Calculated properties

Formula, Case, Theory, Remark, log₁₀ K_bind (25 °C), Standard reaction free energy ΔG° at 25 °C [kJ mol⁻¹]
addition of one C2H4NO2⁻ ligand to [Sn(C2H4NO2)(H2O)2]⁺ in water to form neutral [Sn(C2H4NO2)2] with loss of 2 H2O, "ligand, in any protonation state: glycinate", ωB97M-V/SMD//B3LYP-D4 with 12 explicit outer waters, this method missed its lab check; the method's mean absolute error on like measurements is 2.5 log units, 5.2, -29.9
aqueous-phase ligand exchange [Au(CH3N5)(OH)(H2O)2]²⁺ + CH2N5⁻ → [Au(CH3N5)2(OH)2]⁺ + H2O, "ligand, in any protonation state: 5-aminotetrazolate", ωB97M-V/SMD//B3LYP-D4 with 12 explicit outer waters, this method missed its lab check; the method's mean absolute error on like measurements is 2.5 log units, 12.3, -70.4